Formula, Symmetry, System, Theory, "Near-Fermi-level density of states (DOS, window half-width ≈ 0.4 eV) [states/eV per atom]"
RuCo2Ni2Si10, I4mm, at 8 GPa, DFT (PBE), 0.268